Simulation summary

1. C2H10N2OTe3W (space group P21/c): rVV10 conduction-band effective mass 2.02 m₀
2. Cu<sub>2</sub>TlRbH<sub>4</sub> (space group F-43m): PBEsol conduction-band effective mass 0.38 m₀
3. tetragonal caesium lead bromide, (001)-plane biaxial strain: +2.4%, cell clamped out of plane: HSE06 conduction-band effective mass 0.24 m₀
4. AcKCl<sub>4</sub> (space group Fd-3m): r²SCAN conduction-band effective mass 1.11 m₀